Q: What does HSE06 give for As incorporated on the P sublattice (next to 2 Pd and 2 Si) in PdSi2P3 (space group Imm2) (1 out of 15)?
A: The density of states within about 0.4 eV of the Fermi level is 0.095 states/eV per atom.

Q: What does PBEsol give for a (100) slab of iridium diboride (IrB2) (space group Pmmn) (7.8-Å-thick slab)?
A: The theoretical band gap is 0.00 eV.

Q: What does HSE12s give for Pd5PtGeSi2 (space group Amm2)?
A: The density of states within about 0.2 eV of the Fermi level is 0.164 states/eV per atom.

Q: What does HSE06 give for a neutral Mg-on-Cd antisite (site 1 of 2) in Zn2Cd3Mg3O8 (space group Amm2) (calculated in a cell of 32 atoms)?
A: The theoretical widest gap near the Fermi level is 1.998 eV and the theoretical gap between filled and empty levels is 1.998 eV.